r2SCAN meta-GGA predicts that V3PtC2 (P6_3/mmc, no. 194) has a volume of 10.8 Å³ per atom.